Computed values

| Compound | System | Method | Remark | Result |
|---|---|---|---|---|
| Pca21-phase HfO2 with magnesium on 3.12% of its cation sites, 1.56% of its O sites vacant to compensate and a further 3.12% vacant without compensation | stress-free, one quasi-random Hf31MgO61 cell, single domain, axis 1 the long one and 3 along the polarization as counted from fluorite | r2SCAN | not checked against measurements | piezoelectric constant e33 -1.37 C/m²; piezoelectric constant e31 -1.62 C/m²; piezoelectric constant e32 -1.34 C/m²; piezoelectric constant e15 -0.28 C/m²; piezoelectric constant e24 0.57 C/m² |
| Pca2₁ ZrO2 with 12.5% Ho on cation sites, compensated by vacancies on 3.12% of O sites | stress-free, one quasi-random Zr28Ho4O62 cell, single domain, axis 1 the long one and 3 along the polarization as counted from fluorite | PBEsol | not checked against measurements; a more distorted form of the stress-free polar phase is lower | piezoelectric constant e33 -1.01 C/m²; piezoelectric constant e31 -0.35 C/m²; piezoelectric constant e32 -1.17 C/m²; piezoelectric constant e15 0.02 C/m²; piezoelectric constant e24 0.81 C/m² |
| polar orthorhombic (Pca21) Hf0.5Zr0.5O2 with N on 3.12% of the anion sites and compensating vacancies on 1.56% of the O sites | (111) film at 0% biaxial strain, one quasi-random Hf16Zr16O61N2 cell, single domain, axis 1 the long one and 3 along the polarization as counted from fluorite | LDA | not checked against measurements | piezoelectric constant e33 -1.27 C/m²; piezoelectric constant e31 -1.02 C/m²; piezoelectric constant e32 -1.35 C/m²; piezoelectric constant e15 -0.12 C/m²; piezoelectric constant e24 0.71 C/m² |
| wurtzite Al0.67Sc0.33N with Ca on 8.33% of the cation sites and Ti on 8.33% of the cation sites | stress-free, one quasi-random Al24Sc16Ti4Ca4N48 cell, single domain | LDA | not checked against measurements; functionals disagree widely | piezoelectric constant e33 4.17 C/m² |
| Pca2₁ HfO2 with 6.25% Ba on cation sites, compensated by vacancies on 3.12% of O sites | (111) film at 0% biaxial strain, one quasi-random Hf30Ba2O62 cell, single domain, axis 1 the long one and 3 along the polarization as counted from fluorite | LDA | not checked against measurements | piezoelectric constant e33 -1.64 C/m²; piezoelectric constant e31 -1.26 C/m²; piezoelectric constant e32 -1.73 C/m²; piezoelectric constant e15 -0.21 C/m²; piezoelectric constant e24 0.49 C/m² |